LDA predicts that tetragonal Au2CuPd5 (space group I4/mmm) (remark: doubtful: it includes the strain energy of another functional's geometry) has a heat of formation of -0.04 eV/atom.
r2SCAN gives tetragonal Mo2RuV3 (space group P4/mmm) a heat of formation of -0.24 eV/atom.